DFT results

DFT (r2SCAN) gives orthorhombic FeGeAsO in Pmc21, #26 a magnitude of the O quadrupole coupling constant of 3.80 MHz and a max. NQR freq. (O) of 1.13 MHz.
r2SCAN+rVV10 gives tetragonal RbKIn2Cl8 in I-4, #82 a magnitude of the K quadrupole coupling constant of 0.091 MHz and a max. NQR freq. (K) of 0.046 MHz.
DFT (r2SCAN) predicts that Zr4IrCu in Cmmm has a real relative permittivity (n² − k²) at 633 nm of -2.6 and an imaginary part of the dielectric function at 633 nm of 27.
In the lab, SrSnO3 (orthorhombic perovskite, Pnma) shows a band gap of 4.27 eV (indirect). DFT (r2SCAN) gives cubic perovskite SrSnO3 a r2SCAN gap without SOC of 2.20 eV.